Compound	Case	Theory	Remark	Most stable charge state over the full Si bandgap [e]
HfO2/SiO2 on a Si(110) substrate	Si dangling bond (backed by three Si, a centre of the Pb family) with added F near the interface, 0.9 Å deep in Si, interface 1, top SiO2/Si(110) interface	HISS	one site in one model; shallow levels aren't counted; a lower structure may be missing	0.00